r²SCAN+rVV10 gives BaBr$_2$F [C2/m] a cell volume per atom of 27 Å³ per atom.

DFT-r2SCAN predicts that Au$_2$O(SeO$_3$)$_2$ [Pba2] has a net spin moment of 0.0 μB/atom.